DFT results

PBEsol gives W2C in P-31m (-2% (11-20) biaxial strain) a volume of 12 Å³/atom.
PBEsol predicts that InAl4N2P3 in I-4m2 (at the lattice parameters of GaAl4N2P3) has a reflectance at 589 nm of 28.37 %, a refractive index at 589 nm of 3.245, an extinction coefficient at 589 nm of 0.318, a refractive index at 193 nm of 2.089 and an extinction coefficient at 193 nm of 2.477.
PBEsol gives FeMoSe4 in P2/c a density of states within about 0.4 eV of the Fermi level of 0.560 states/eV per atom, a shear modulus (Hill average) of 77.12 GPa, a Young's modulus (Hill average) of 189.8 GPa, a Poisson's ratio (Hill average) of 0.230, a longitudinal speed of sound in a polycrystal of 5.495 km/s and a transverse speed of sound in a polycrystal of 3.253 km/s.
MACE-MPA-0 (machine-learned potential) predicts that Mg7Pb in P-6m2 has an elastic constant C44 of 14.72 GPa, a Poisson's ratio (Hill average) of 0.322, a longitudinal speed of sound in a polycrystal of 4.119 km/s, a transverse speed of sound in a polycrystal of 2.110 km/s and an elastic Debye temperature of 245.4 K.
PET-OMAD-S (machine-learned potential) gives YSc2As3 in I4/mmm a bulk modulus of 86 GPa.
PBEsol predicts that Rb2CaF2I2 in I4/mmm has a lattice constant a of 4.691 Å, a lattice constant c of 18.10 Å, a density of 4.192 g/cm³ and a mean distance to the nearest neighbour of 2.789 Å.
MS-B86bl gives PdCo3GeSi3 in R3 (pressure: 5 GPa) a volume of 11 Å³/atom.
revTPSS gives HfZrN2 in P-6m2 (started as P-6m2) (remark: doubtful) a mean Fermi velocity of 4.781 10⁵ m/s.
rev-vdW-DF2 predicts that Pd7Tl in Fm-3m has a theoretical band gap of 0.0 eV.
PBEsol predicts that FeCu2 in P21/m (remark: not the ground state) has a density of 8.917 g/cm³, a mean distance to the nearest neighbour of 2.487 Å, a lattice constant a of 3.623 Å, a lattice constant b of 3.581 Å, a lattice constant c of 5.554 Å and a β of the conventional cell of 109.0 °.
PBEsol predicts that GaAl4BSb6 in P3m1 has a bulk modulus of 57 GPa.
HSE06+D3 gives SiCl4 in I-43m (pressure: 1.5 GPa) a volume of 29 Å³/atom.
rev-vdW-DF2 predicts that N in P6_3/mmc (-2% (0001) biaxial strain) (remark: doubtful) has a hole mass (harmonic mean over directions) of 3.400 m_e.
r2SCAN predicts that Ni3Si4 in C2/m has a volume of 12 Å³/atom.
HSEsol gives Sc2Rh4ZnGe in R-3m a volume of 14 Å³/atom.
r2SCAN predicts that CoSi in C2/m has an elastic Debye temperature of 636.2 K. As measured, CoSi (B20, P213) has a Debye temperature of 625 K (from elastic constants).
optPBE-vdW predicts that Hf3Zr3PtCu in R3 has a volume of 20 Å³/atom.
MACE-MPA-0 (machine-learned potential) gives NbIr2Fe in Cmcm a shear modulus (Hill average) of 112.8 GPa, a Young's modulus (Hill average) of 296.0 GPa, a Poisson's ratio (Hill average) of 0.312, a longitudinal speed of sound in a polycrystal of 5.184 km/s, a transverse speed of sound in a polycrystal of 2.710 km/s and an elastic Debye temperature of 370.9 K.
HSE06 gives TaTi3Al8 in Cm a density of states within about 0.4 eV of the Fermi level of 0.292 states/eV per atom.
SevenNet-l3i5 (machine-learned potential) predicts that Ta5WNb6 in Immm has a lowest optical phonon at the zone centre (negative if imaginary) of 79.07 cm⁻¹.
EAM (force field) predicts that TiTa2W6 in P-31m has an elastic constant C44 of 101.2 GPa, a Poisson's ratio (Hill average) of 0.297, a longitudinal speed of sound in a polycrystal of 4.824 km/s, a transverse speed of sound in a polycrystal of 2.592 km/s and an elastic Debye temperature of 338.2 K.
PBEsol predicts that U2Cu4Bi5 in I4/mmm (remark: not the ground state) has an energy of formation of 0.2 eV/atom.
PBEsol gives BaZrN2 in R-3m a mean Fermi velocity of 2.987 10⁵ m/s.
HSE06 gives BaCrO4 in I4_1/a (under uniaxial strain of -1.5% in the [100] direction) a theoretical band gap of 3.9 eV. Measurements on unstrained BaCrO4 (Pnma) find a band gap of 2.6 eV.